Calculated properties

Sc3Si2S (Pmma) by DFT-r2SCAN => volume 19 Å^3/atom
ZrNb7In20 (Pmm2) by DFT-r2SCAN => volume 22 Å^3/atom
Ti3Al7 (C2/m) by DFT-PBEsol => volume 16 Å^3/atom
Cs2MgSiTe4 (P2/c) by r²SCAN+rVV10 => volume 41 Å^3/atom